DFT results

* L12 PtPd3 (space group Pm-3m): SCAN DOS near E<sub>F</sub> (about ±0.2 eV) 1.780 states/eV per atom, mean magnitude of the group velocity on the Fermi surface 2.883 10⁵ m/s
* tetragonal ordered HgS<sub>0.75</sub>Se<sub>0.25</sub> (space group No. 139), fixed Cd<sub>4</sub>S<sub>3</sub>Se cell: r2SCAN meta-GGA DOS near E<sub>F</sub> (about ±0.2 eV) 0.422 states/eV per atom
* tetragonal V<sub>3</sub>Au<sub>2</sub> (space group No. 139): rev-vdW-DF2 DOS near E<sub>F</sub> (about ±0.2 eV) 0.782 states/eV per atom
* Ti2AuAg3 (space group P4mm), on the lattice of Sc2AuAg3: mBEEF DOS near E<sub>F</sub> (about ±0.2 eV) 0.631 states/eV per atom, DOS spin polarization near E<sub>F</sub> 41.46 %, highest spin moment of any atom 0.832 μB
* trigonal ordered Ba<sub>0.5</sub>Ca<sub>0.5</sub>CuGa (space group No. 164): DFT (PBEsol) DOS near E<sub>F</sub> (about ±0.2 eV) 0.821 states/eV per atom, direction-averaged Drude plasma frequency 4.124 eV, in-plane Drude plasma frequency 4.878 eV, c-axis unscreened plasma energy 1.853 eV, ρ × λ (directional average) 13.63 10⁻¹⁶ Ω m², ρλ figure of merit for basal-plane transport 9.922 10⁻¹⁶ Ω m²
* MnO (space group P42/mmc): OFR2 (remark: not the ground state) DOS near E<sub>F</sub> (about ±0.2 eV) 0.450 states/eV per atom, mean magnitude of the group velocity on the Fermi surface 3.189 10⁵ m/s, DOS spin polarization near E<sub>F</sub> 25.73 %, highest spin moment of any atom 3.277 μB [observed: MnO (rock-salt, Fm-3m): ordered moment = 4.7 μB (for Mn)]
* rhombohedral CoPdNi<sub>2</sub> (space group No. 160), biaxially strained by +2.4% in the (0001) plane, cell otherwise fixed: r2SCAN meta-GGA DOS near E<sub>F</sub> (about ±0.2 eV) 1.083 states/eV per atom, mean magnitude of the group velocity on the Fermi surface 3.132 10⁵ m/s, DOS spin polarization near E<sub>F</sub> -70.29 %, highest spin moment of any atom 2.085 μB, strain-induced change in total energy 20.03 meV per atom, mean in-plane stress σ<sub>∥</sub> (positive = tensile) 10.40 GPa
* Pd4AuSn (space group C2/m), +1.5% uniaxial strain along [001]: r2SCAN meta-GGA DOS near E<sub>F</sub> (about ±0.2 eV) 0.369 states/eV per atom, strain-induced change in total energy 0.871 meV per atom, uniaxial normal stress (compression negative) 1.171 GPa
* Heusler MnRh<sub>2</sub>Sn: PBEsol+SOC DOS near E<sub>F</sub> (about ±0.2 eV) 0.524 states/eV per atom, highest spin moment of any atom 3.761 μB, largest orbital moment magnitude on any atom 0.021 μB
* orthorhombic HfV<sub>2</sub>WN<sub>4</sub> (space group No. 25): DFT-LDA DOS near E<sub>F</sub> (about ±0.2 eV) 0.409 states/eV per atom
* rhombohedral ordered Sr<sub>0.5</sub>Ca<sub>0.5</sub>Br (space group No. 166), uniaxial [1-100] strain of +3%: HSE06 hybrid DFT DOS near E<sub>F</sub> (about ±0.2 eV) 0.305 states/eV per atom, mean magnitude of the group velocity on the Fermi surface 4.672 10⁵ m/s, strain-induced change in total energy 2.103 meV per atom, uniaxial normal stress (compression negative) 0.526 GPa
* SrZnSi (space group P63/mmc), on the lattice of BaZnSi: PBEsol+SOC DOS near E<sub>F</sub> (about ±0.2 eV) 0.338 states/eV per atom
* tetragonal Hf<sub>2</sub>MnRh (space group No. 123), uniaxial [110] strain of -1.6%: HSE06 hybrid DFT DOS near E<sub>F</sub> (about ±0.2 eV) 0.208 states/eV per atom, mean magnitude of the group velocity on the Fermi surface 4.605 10⁵ m/s, strain-induced change in total energy 3.297 meV per atom, uniaxial normal stress (compression negative) -3.905 GPa
* cubic CoAlSb (space group No. 216): optPBE-vdW DOS near E<sub>F</sub> (about ±0.2 eV) 0.525 states/eV per atom, mean magnitude of the group velocity on the Fermi surface 5.695 10⁵ m/s, Voigt–Reuss–Hill shear modulus 50.81 GPa, Hill-averaged Young's modulus 131.9 GPa, c<sub>11</sub> 175.8 GPa, c<sub>12</sub> 74.98 GPa
* cubic AuSb (space group No. 225): r2SCAN meta-GGA DOS near E<sub>F</sub> (about ±0.2 eV) 0.470 states/eV per atom, mean magnitude of the group velocity on the Fermi surface 13.17 10⁵ m/s, direction-averaged Drude plasma frequency 9.961 eV, ρ × λ (directional average) 6.991 10⁻¹⁶ Ω m²
* hexagonal CaPtGe (space group No. 194): HISS+SOC DOS near E<sub>F</sub> (about ±0.2 eV) 0.407 states/eV per atom
* hexagonal LaAu<sub>3</sub>Cu<sub>2</sub> (space group No. 191): DFT-LDA DOS near E<sub>F</sub> (about ±0.2 eV) 0.684 states/eV per atom
* hexagonal Zr<sub>4</sub>GaZnC<sub>2</sub> (space group No. 187): r2SCAN meta-GGA DOS near E<sub>F</sub> (about ±0.2 eV) 0.559 states/eV per atom
* orthorhombic CaAg (space group No. 63): r²SCAN-L DOS near E<sub>F</sub> (about ±0.2 eV) 0.589 states/eV per atom, mean magnitude of the group velocity on the Fermi surface 5.636 10⁵ m/s
* orthorhombic RuCu<sub>3</sub>Al<sub>4</sub> (space group No. 65): LDA (VWN) DOS near E<sub>F</sub> (about ±0.2 eV) 0.332 states/eV per atom
* orthorhombic CuGe<sub>2</sub>P<sub>3</sub> (space group No. 44): DFT-LDA DOS near E<sub>F</sub> (about ±0.2 eV) 0.087 states/eV per atom
* hexagonal Sc<sub>2</sub>GeTe (space group No. 194): WC DOS near E<sub>F</sub> (about ±0.2 eV) 0.221 states/eV per atom
* trigonal ordered Hf<sub>0.5</sub>Ti<sub>0.5</sub>SeTe (space group No. 156): DFT-LDA DOS near E<sub>F</sub> (about ±0.2 eV) 0.367 states/eV per atom
* 2H-niobium(IV) selenide: r²SCAN+rVV10 DOS near E<sub>F</sub> (about ±0.2 eV) 0.926 states/eV per atom
* orthorhombic Hf<sub>3</sub>TaN<sub>4</sub> (space group No. 25), uniaxial [100] strain of +1.5%: DFT-LDA DOS near E<sub>F</sub> (about ±0.2 eV) 0.316 states/eV per atom
* rhombohedral KCoTe<sub>2</sub> (space group No. 160), fixed KCoSe<sub>2</sub> cell: mBEEF DOS near E<sub>F</sub> (about ±0.2 eV) 0.221 states/eV per atom, mean magnitude of the group velocity on the Fermi surface 2.207 10⁵ m/s
* trigonal HfSeTe (space group No. 156), pressurized to 1.5 GPa: rVV10 DOS near E<sub>F</sub> (about ±0.2 eV) 0.211 states/eV per atom, mean magnitude of the group velocity on the Fermi surface 3.539 10⁵ m/s
* trigonal LiZrSe<sub>2</sub> (space group No. 164), uniaxial [0001] strain of +0.75%: HSEsol DOS near E<sub>F</sub> (about ±0.2 eV) 0.343 states/eV per atom, mean magnitude of the group velocity on the Fermi surface 6.091 10⁵ m/s, strain-induced change in total energy 0.333 meV per atom, uniaxial normal stress (compression negative) 0.660 GPa
* ZrCu2In (space group Pmmm): r²SCAN+SOC DOS near E<sub>F</sub> (about ±0.2 eV) 0.531 states/eV per atom, mean magnitude of the group velocity on the Fermi surface 5.970 10⁵ m/s
* trigonal SrLaAg<sub>2</sub>Ga<sub>2</sub> (space group No. 164): DFT-LDA DOS near E<sub>F</sub> (about ±0.2 eV) 0.946 states/eV per atom
* WC-type niobium(III) nitride, pressurized to 7.5 GPa: MN12-SX DOS near E<sub>F</sub> (about ±0.2 eV) 0.024 states/eV per atom
* beta-molybdenum monoboride, biaxially strained by +1% in the (010) plane, cell otherwise fixed: DFT-LDA DOS near E<sub>F</sub> (about ±0.2 eV) 0.449 states/eV per atom, mean magnitude of the group velocity on the Fermi surface 5.839 10⁵ m/s, strain-induced change in total energy 4.631 meV per atom, mean in-plane stress σ<sub>∥</sub> (positive = tensile) 7.516 GPa